Within r²SCAN+rVV10, the band of the antisymmetric deformation of CH3 bonded to C (8 modes per cell) at the reacting site after the step O-SiMe3* + [AlMe2(OiPr)]2 → O-Al2Me3(OiPr)2* + SiMe4 (earlier: SiMe3(NMe2) binds at O-H and loses NMe2 as HNMe2) on α-cristobalite SiO2(101) surface with 4.9 single silanol groups per nm² (1.6 nm² cell) (remark: such values missed their lab check in r2SCAN+rVV10; the product may have lower forms) is found to have an intensity-weighted harmonic frequency ΣI_iω_i/ΣI_i of 1488 1/cm and a harmonic wavenumber ν̃ of the deuterated analogue (D instead of H) of 1071 1/cm.